{"compound": "PtNiS2", "space_group": "Pmmm, No. 47", "system": "(001)-plane biaxial strain: +1.5%", "method": "DFT-PBE", "volume per atom [Å^3/atom]": 17.9}
{"compound": "CaPb2TeO6", "space_group": "Fm-3m", "method": "DFT-PBE", "ΔE_f [eV per atom]": -1.53}
{"compound": "MnZnTe2", "space_group": "P-4m2", "method": "DFT (LDA)", "remark": "not the ground state; doubtful", "density of states N(E) averaged over approximately E_F ± 0.2 eV [states/eV per atom]": 0.323, "spin polarization around the Fermi energy [%]": -32.84, "ΔE relative to Pnnm [meV/atom]": -9.08}
{"compound": "WTi3Si3Ge", "space_group": "Pm, No. 6", "system": "(001)-plane biaxial strain: +2.4%", "method": "DFT-r2SCAN", "density of states N(E) averaged over approximately E_F ± 0.2 eV [states/eV per atom]": 0.567, "total energy per atom referenced to zero strain [meV/atom]": 10.35, "half-trace of the in-plane stress tensor (compression negative) [GPa]": 3.683}
{"compound": "Nb2N3", "space_group": "P-3m1, No. 164", "method": "DFT-PBEsol", "ΔE_f [eV per atom]": -0.96}
{"compound": "Fe3Co5", "space_group": "Amm2", "method": "DFT-PBEsol", "net magnetization [Bohr magnetons per atom]": 1.89}
{"compound": "In2Al3P3As2", "space_group": "R3m, No. 160", "system": "(0001)-plane biaxial strain: +0.8%", "method": "RPBE", "effective mass of electrons [m_e]": 0.10}
{"compound": "Ir2PtPdSi4", "space_group": "Pm, No. 6", "method": "SevenNet-l3i5 (machine-learned potential)", "compression modulus [GPa]": 166}
{"compound": "cubic BaZrO3", "space_group": "Pm-3m", "system": "+2% biaxial strain in the (111) plane", "method": "DFT-PBE", "total energy per atom referenced to zero strain [meV/atom]": 10.07, "half-trace of the in-plane stress tensor (compression negative) [GPa]": 5.472}
{"compound": "MoAg", "space_group": "R-3m, No. 166", "method": "PW91", "volume per atom [Å^3/atom]": 16.6}
{"compound": "CdMgSSe", "space_group": "P3m1", "method": "B3LYP", "theoretical lowest direct band-gap energy E_dir [eV]": 2.603}
{"compound": "In5AlP4As2", "space_group": "Cm", "method": "DFT-PBEsol", "volume per atom [Å^3/atom]": 25.4}
{"compound": "InGaAl4As6", "space_group": "P3m1, No. 156", "method": "GLLB-SC", "theoretical E_g [eV]": 1.32}
{"compound": "molybdenum diphosphide (MoP2)", "space_group": "P6_3/mmc, No. 194", "method": "vdW-DF", "density of states N(E) averaged over approximately E_F ± 0.4 eV [states/eV per atom]": 0.766}
{"compound": "Pb2ZrHfO6", "space_group": "P4mm, No. 99", "method": "DFT-r2SCAN", "hole eff. mass (directional harmonic avg.) [m_e]": 0.626}
{"compound": "manganous sulfide (MnS)", "space_group": "P6_3/mmc, No. 194", "method": "PW91", "remark": "not the ground state", "density of states N(E) averaged over approximately E_F ± 0.2 eV [states/eV per atom]": 0.639, "mean Fermi velocity ⟨v_F⟩ [10⁵ m/s]": 3.669, "spin polarization around the Fermi energy [%]": -16.35, "largest atomic spin magnetic moment [μ_B]": 2.255, "measured": "MnS (α, Fm-3m): ordered moment = 5 μB (for Mn, 4.2 K)"}
{"compound": "HgZnSiSe2S2", "space_group": "P-4, No. 81", "system": "(110)-plane biaxial strain: +3%", "method": "mBJ", "hole eff. mass (directional harmonic avg.) [m_e]": 0.681}
{"compound": "ordered W0.5Mo0.5S2", "space_group": "P-6m2, No. 187", "system": "+2% biaxial strain parallel to (0001), zero out-of-plane strain", "method": "GFN1-xTB (tight binding)", "remark": "doubtful: it relaxed to a cell whose proportions differ from the given one's by over 8%", "total energy per atom referenced to zero strain [meV/atom]": 9.107, "half-trace of the in-plane stress tensor (compression negative) [GPa]": 4.045}
{"compound": "AgIn", "space_group": "P4/mmm, No. 123", "system": "(110)-plane biaxial strain: +1%", "method": "DFT-r2SCAN", "unit-cell edge length a [Å]": 3.086, "unit cell dimension c [Å]": 4.337, "crystal density [g/cc]": 8.956, "mean distance to the closest neighbouring atom [Å]": 3.061, "min. In–1NN distance [Å]": 3.061, "maximum first-shell In–neighbour separation r_max [Å]": 3.092}
{"compound": "Cu2H2OS", "space_group": "Pm, No. 6", "system": "(001)-plane biaxial strain: +0.8%", "method": "optB88-vdW", "remark": "doubtful: it relaxed to a cell whose proportions differ from the given one's by over 8%", "volume per atom [Å^3/atom]": 11.3}
{"compound": "Cu2ScAlO4", "space_group": "C2/m, No. 12", "system": "+1% strain applied along the [010] axis", "method": "DFT-r2SCAN", "total energy per atom referenced to zero strain [meV/atom]": 0.645, "uniaxial stress (tension positive) [GPa]": 2.069}
{"compound": "W3MoGeSi7", "space_group": "Cm, No. 8", "system": "(001)-plane biaxial strain: -1.2%", "method": "DFT-r2SCAN", "maximum first-shell Ge–neighbour separation r_max [Å]": 2.668, "out-of-plane strain normal to (001) [%]": 0.570}
{"compound": "SrSc2TiO6", "space_group": "R32, No. 155", "method": "PBE+U", "effective mass of electrons [m_e]": 1.13}
{"compound": "La2CoO4", "space_group": "I4/mmm", "system": "+2% biaxial strain in the (001) plane", "method": "DFT-PBEsol", "unit-cell edge length a [Å]": 3.842, "unit cell dimension c [Å]": 12.46, "crystal density [g/cc]": 7.236, "mean distance to the closest neighbouring atom [Å]": 2.117, "min. Co–1NN distance [Å]": 1.921, "maximum first-shell Co–neighbour separation r_max [Å]": 1.921}
{"compound": "SnGe3Se2Te2", "space_group": "Pm", "method": "HSE06@PBE", "theoretical lowest direct band-gap energy E_dir [eV]": 0.947}
{"compound": "SnGe2O6", "space_group": "C222, No. 21", "method": "rigid-ion Morse (force field)", "volume per atom [Å^3/atom]": 19.2}
{"compound": "Zr2PtNi", "space_group": "P4/mmm", "method": "PET-OMat-S (machine-learned potential)", "lowest zone-center optical phonon frequency (negative if imaginary) [cm-1]": 60.42}
{"compound": "La2PbHfO6", "space_group": "R-3", "system": "+3% biaxial strain in the (0001) plane", "method": "HSE03", "theoretical E_g [eV]": 3.24}
{"compound": "AlB2N3", "space_group": "Cmc2_1, No. 36", "system": "at a pressure of 16 GPa", "method": "GLLB-SC", "theoretical lowest direct band-gap energy E_dir [eV]": 7.175}
{"compound": "cubic potassium zinc trifluoride", "method": "HSE06@PBE", "theoretical lowest direct band-gap energy E_dir [eV]": 7.906}
{"compound": "aluminum(III) oxide (Al2O3)", "space_group": "R-3, No. 148", "method": "DFT-PBEsol", "theoretical E_g [eV]": 5.81, "measured": "Al2O3 (α, R-3c): band gap = 8.8 eV (direct)"}
{"compound": "Ni4GeSi3", "space_group": "R3", "method": "DFT-PBE", "density of states N(E) averaged over approximately E_F ± 0.2 eV [states/eV per atom]": 0.339}